{"compound": "amorphous SiO2 with 4.1 OH per nm²", "system": "C atom (in C8H20HfN2; bonded to 2 H, N and C; one of 4 alike) of the adsorbed product of the step O-H* + O-Hf(NEt2)3* → (O)2Hf(NEt2)2* + HNEt2 (earlier: Hf(NEt2)4 binds at O-H and loses NEt2 as HNEt2), coverage 0.69 per nm²", "method": "PBEsol ΔSCF on r2SCAN+rVV10 geometries", "remark": "its lab check passed, but had no case like this; one small patch, and a learned potential made the glass; the surface is metastable, as it has a lower form; the product may have lower forms", "core-level C 1s binding energy (from the vacuum level of the adsorbate-free surface, calibrated to one measured line) [eV]": 290.55}
{"compound": "baddeleyite (ZrO2)", "system": "N(O), charge 0, spin 1/2, on the O site with 3 Zr at a mean 2.09 Å, about C1 symmetry, nucleus: N with 3 Zr at 2.12 to 2.20 Å, part of the defect and with the most spin", "method": "HSE06", "remark": "this charge is never the stable one", "isotropic ¹⁴N hyperfine coupling a [MHz]": 15.6, "axial ¹⁴N hyperfine coupling b (A∥ = a + 2b) [MHz]": 35.9, "quadrupole coupling eQVzz/h of ¹⁴N [MHz]": 6.58, "field-gradient asymmetry η": 0.06, "net spin on the atom (in its Voronoi cell) [electrons]": 0.851, "net s spin on the atom (in its PAW sphere) [electrons]": 0.016}
{"compound": "the gas-phase dissociative ionization e⁻ + WCl → W + Cl⁺ + 2 e⁻", "method": "ωB97M-V//ωB97X-D3(BJ)", "remark": "not checked against measurements; a ground state's spin is unsure", "thermochemical threshold energy at 0 K [eV]": 17.27}
{"compound": "antiperovskite Sc3SnC", "system": "r2SCAN structure", "method": "HSE06 + Boltzmann transport with a constant mean free path", "remark": "the same calculation in r2SCAN missed its lab check", "apparent carrier density from the size of the mean Hall coefficient at 295 K [×10²² cm⁻³]": 1.65, "Hall mobility at 295 K per nm of mean free path [cm²/(V s)]": 1.91}
{"compound": "β-Si3N4", "space_group": "P63/m", "system": "vacancy of Si next to interstitial O, charge -3, spin 1/2, about Cs symmetry, nucleus: O with 1 N at 1.33 Å, part of the defect and with the most spin", "method": "r2SCAN on HSE06 geometries", "remark": "in a test radical the isotropic part was over 25% off the all-electron value", "isotropic ¹⁷O hyperfine coupling a [MHz]": -84.1, "axial ¹⁷O hyperfine coupling b (A∥ = a + 2b) [MHz]": -98.0}
{"compound": "bare Ru(0001) surface", "system": "reaction [C4H9S]* + HfCl4 → Cl* + [C4H9S]HfCl3 at a full inhibitor layer of butanethiol (bound by BuSH → C4H9S* + ½ H2; 5.7 per nm²), less one molecule per cell,, 1.57 nm² cell", "method": "r2SCAN+rVV10", "remark": "not checked against measurements; from a constrained structure, not a true saddle; the top may be a constrained point on the way into the layer", "transition-state energy (relative to the separated reactants) [eV]": 0.79}
{"compound": "diamond-cubic Ge", "space_group": "Fd-3m", "system": "Sn on Ge's site next to interstitial F, at the measured lattice, charge -1", "method": "r²SCAN", "remark": "such values missed their lab check; one k-point can split like atoms by about 0.3 eV", "initial-state Ge 2p binding-energy shift from the perfect crystal (mean over 3 atoms 2.5 Å from the defect's centre) [eV]": -0.50, "initial-state Ge 2p binding-energy shift from the perfect crystal (mean over 3 atoms 3.1 Å from the defect's centre) [eV]": -0.28, "initial-state Ge 2p binding-energy shift from the perfect crystal (mean over 3 atoms 3.7 Å from the defect's centre) [eV]": -0.27, "initial-state Ge 2p binding-energy shift from the perfect crystal (one atom 3.8 Å from the defect's centre) [eV]": -0.47, "initial-state Ge 2p binding-energy shift from the perfect crystal (mean over 4 atoms 4.2 Å from the defect's centre) [eV]": -0.21, "initial-state Ge 2p binding-energy shift from the perfect crystal (mean over 3 atoms 5.4 Å from the defect's centre) [eV]": -0.34}
{"compound": "amorphous oxide with a metal composition of In:Ga:Zn = 4:1:1", "system": "Zn atom (bonded to 5 O at 2.02 to 2.22 Å) (the lower in coupling of 2 such), defect-free, quenched sample 4", "method": "r2SCAN with semicore states", "remark": "such values missed their lab check; a learned potential made the glass", "quadrupole coupling C_Q of ⁶⁷Zn [MHz]": -8.5}
{"compound": "the gas-phase dissociative ionization e⁻ + AsOBr3 → AsOBr2⁺ (rearranged) + Br + 2 e⁻", "method": "r2SCAN-D4//ωB97X-D3(BJ)", "remark": "not checked against measurements", "thermochemical threshold energy at 0 K [eV]": 11.38}
{"compound": "hydroxylated α-Al2O3(0001), with 15.3 bridging OH per nm²", "system": "reaction O-AlMe2* + H2O → O-AlMe(OH)* + CH4 (co-reactant's ligand exchange; following O-H* + AlMe3 → O-AlMe2* + CH4; the grafted Al is bonded to one O and one OH of the surface), 1.37 nm² cell", "method": "r2SCAN+rVV10", "zero-point correction to the activation barrier (from the adsorbed state) [eV]": -0.07, "zero-point correction to the transition-state energy (relative to the separated reactants) [eV]": 0.02, "zero-point correction to the adsorption energy before reaction [eV]": 0.09, "zero-point correction to the reaction energy (from the separated reactants to the separated products) [eV]": 0.07}
{"compound": "O vacancy in a stack of orthorhombic Hf0.5Zr0.5O2 between TiN(111) electrodes", "system": "1.1 Å from the electrode's outer plane at interface 1, at a site bonded to 3 Ti + 1 Zr, 6.3×10¹³ per cm²", "method": "HSE06", "remark": "one site in one model; run without spin; not checked against measurements", "formation energy at the electrode's Fermi level (against O2 molecules) [eV]": 5.52, "scavenging energy to move this site's O into the electrode (negative if favourable) (between the electrode's inner atoms) [eV]": 6.80, "scavenging energy to move this site's O into the electrode (negative if favourable) (in a vacancy of N that the electrode already has) [eV]": 1.14, "energy to move this site's O to the nearer interface (negative if favourable) [eV]": 0.06}
{"compound": "Σ11 (441)/(-2-25)[1-10] asymmetric tilt grain boundary in CsCl-type NiAl", "method": "r²SCAN", "shortest Al-Al distance [Å]": 2.69, "shortest Al-Ni distance [Å]": 2.24, "shortest Ni-Ni distance [Å]": 2.40}
{"compound": "Cl atom transfer from adsorbed SiCl3N(CH3)2 to the Si-terminated NbSi2(10-12) surface, leaving SiCl2N(CH3)2*", "method": "harmonic transition-state theory on rev-vdW-DF2", "remark": "this method missed its lab check on barriers", "log10 of the forward rate constant in s⁻¹ (200 °C)": 6.4, "log10 of the forward rate constant in s⁻¹ (300 °C)": 7.3, "log10 of the forward rate constant in s⁻¹ (400 °C)": 8.0, "log10 of the backward rate constant in s⁻¹ (300 °C, per site at unit coverages)": -4.9, "log10 of the reaction probability per collision from the gas (300 °C)": -4.6}
{"compound": "a bilayer of H-WSTe (Te-W-S from the bottom) on WSe2 in AbA AbA stacking", "system": "sites lettered from the bottom, anions in capitals, strained to a common lattice", "method": "rev-vdW-DF2", "remark": "not checked against measurements", "electrostatic potential step (vacuum above minus below) [mV]": -1328.6}
{"compound": "amorphous InGaZnO4 of low density (5.53 g/cm³)", "system": "In atom (bonded to 4 O; to 5 O without the defect; 2.64 Å from the defect) at an O vacancy holding one H (charge +1; as H on metal; the missing O was bonded to 3 In and 1 Ga; nearest metals Ga at 1.9 Å, In at 2.2 Å, In at 2.4 Å, In at 2.6 Å and Zn at 3.3 Å)", "method": "r²SCAN", "remark": "such values missed their lab check, which had only other elements; a learned potential made the glass; includes a lasting rearrangement of the glass; the sign means little, as η is near 1", "quadrupole coupling C_Q of ¹¹⁵In [MHz]": -185, "field-gradient asymmetry η": 0.90}
{"compound": "C6H8NO6⁻ in aqueous solution", "system": "singlet, protonated at amine N and carboxyl O; ligand, in any protonation state: nitrilotriacetate", "method": "B3LYP-D4/C-PCM with no outer waters", "O-H bond length of the most positive H [Å]": 0.977, "zero-point energy [kJ/mol]": 405.1}